ordered CaYO2I0.5Br0.5 in P4mm, tetragonal by HSE06 -> theoretical minimum direct band gap 4.056 eV
BaRhO6I in P312, trigonal by AM05 -> theoretical minimum direct band gap 1.712 eV